{"formula": "C5MoSi4", "sg": "P3m1, trigonal", "case": "neutral carbon vacancy (V_C) (site 5 of 5), 40-atom cell, from the pure elements", "xc": "DFT-LDA", "remark": "doubtful: it includes the strain energy of another functional's geometry", "E_form [eV]": 0.95}
{"formula": "Ge3N8Si3", "sg": "C2, monoclinic", "case": "neutral germanium vacancy (V_Ge) (site 2 of 2), 28-atom cell, from the pure elements", "xc": "DFT (PBEsol)", "E_form [eV]": 8.44}